Calculated properties

rev-vdW-DF2 predicts that CH₃CH(CH₃)NC(CH₃)NC(CH₃)CH₃(a) → CH₃CH(CH₃)NC(CH₃)NC(CH₂)CH₃(a) + H(a) on the Cu(111) facet has a C–H distance in the transition state, breaking bond of 1.56 angstrom, a magnitude of the imaginary frequency at the transition state in the rigid-slab approximation of 1012 cm-1, a net Bader charge on the adsorbate in the activated complex of -0.42 e and a ZPVE correction to the forward barrier height of -0.19 eV. rev-vdW-DF2 predicts that the reaction CCHCHCHC(C)CHC* → CCHC(C)CHCHCC* + H* on Ru(0001) precovered with 3.9 O per nm² (1.02 nm² cell) has a C–H distance in the transition state, breaking bond of 1.65 angstrom, a magnitude of the imaginary frequency at the transition state in the rigid-slab approximation of 1029 cm-1, a net Bader charge on the adsorbate in the activated complex of -1.38 e and a ZPVE correction to the forward barrier height of -0.22 eV. rev-vdW-DF2 gives the reaction HCO* → CO* + H* on Rh(211) a C–H distance in the transition state, breaking bond of 1.42 angstrom, a magnitude of the imaginary frequency at the transition state in the rigid-slab approximation of 491 cm-1, a net Bader charge on the adsorbate in the activated complex of -0.55 e and a ZPVE correction to the forward barrier height of -0.10 eV. rev-vdW-DF2 gives Ir(CH₂CHCH₂)(a) → Ir(CH₂CCH₂)(a) + H(a) on the Ir(211) facet a C–H distance in the transition state, breaking bond of 1.49 angstrom, a magnitude of the imaginary frequency at the transition state in the rigid-slab approximation of 798 cm-1, a net Bader charge on the adsorbate in the activated complex of -0.09 e and a ZPVE correction to the forward barrier height of -0.18 eV. rev-vdW-DF2 gives the reaction CH₃C(O)O* + O* → CH₂C(O)O* + OH* on the Co(0001) surface a C–H distance in the transition state, breaking bond of 1.71 angstrom, a r(H···O) of the newly forming bond in the transition structure of 1.07 angstrom, a magnitude of the imaginary frequency at the transition state in the rigid-slab approximation of 137 cm-1, a net Bader charge on the adsorbate in the activated complex of -1.65 e and a ZPVE correction to the forward barrier height of -0.11 eV. rev-vdW-DF2 predicts that CH₃C(CH₃)OH(a) → CH₃C(CH₂)OH(a) + H(a) on the Ni(111) facet has a C–H distance in the transition state, breaking bond of 1.48 angstrom, a magnitude of the imaginary frequency at the transition state in the rigid-slab approximation of 946 cm-1, a net Bader charge on the adsorbate in the activated complex of -0.18 e and a ZPVE correction to the forward barrier height of -0.15 eV. rev-vdW-DF2 predicts that the reaction Ti(CH3)2* → Ti(CH2)(CH3)* + H* on Si-terminated C49-TiSi2(021) (axes a < c < b) (remark: the barrier may be far too high, as the path may not begin at the reactant's lowest pose) has a C–H distance in the transition state, breaking bond of 1.59 angstrom, a magnitude of the imaginary frequency at the transition state in the rigid-slab approximation of 899 cm-1, a net Bader charge on the adsorbate in the activated complex of -0.31 e and a ZPVE correction to the forward barrier height of -0.18 eV. rev-vdW-DF2 gives the reaction CH2C* → CHC* + H* on Si-terminated tetragonal MoSi2(112) a C–H distance in the transition state, breaking bond of 1.77 angstrom, a magnitude of the imaginary frequency at the transition state in the rigid-slab approximation of 753 cm-1, a net Bader charge on the adsorbate in the activated complex of -2.12 e and a ZPVE correction to the forward barrier height of -0.17 eV.